zinc blende gallium phosphide (space group F-43m), cadmium-on-gallium substitution adjacent to a magnesium-on-gallium substitution (CdGa–MgGa), spin-1/2 center with charge -1, near-Cs symmetry | DD-PBE0 on HSE06 geometries | net spin on all the Cd atoms 0.04 electrons | net spin on all the Ga atoms 0.06 electrons | net spin on all the Mg atoms 0.03 electrons | net spin on all the P atoms 0.88 electrons